Calculated properties

| Compound | System | Functional | Remark | Result |
|---|---|---|---|---|
| amorphous indium gallium zinc oxide with an atomic ratio of In:Ga:Zn = 1:4:1 | O atom (bonded to 2 In and 1 Ga at 1.84 to 2.10 Å), defect-free, quenched sample 3 | r²SCAN with semicore states | such values missed their lab check; a learned potential made the glass | oxygen-17 quadrupolar coupling C_Q 4.96 MHz |
| clean AlN(10-10) surface | C atom (in C4H10Al; bonded to 3 H and C; C-C 1.55 Å) of reacted AlEt3 (split into C4H10Al (on Al and N) and C2H5 (on Al)), coverage 1.08 per nm² | r²SCAN ΔSCF on r²SCAN+rVV10 geometries | not checked against measurements; other products may be lower | C 1s XPS chemical shift vs. C bonded to 3 H and one C in gaseous triethylaluminium -0.38 eV; initial-state effect on the C 1s BE shift relative to the C atom bonded to 3 H and C in AlEt3 vapor 0.95 eV; ΔBE_final(C 1s) vs. C bonded to 3 H and C in gas-phase TEAL -1.33 eV |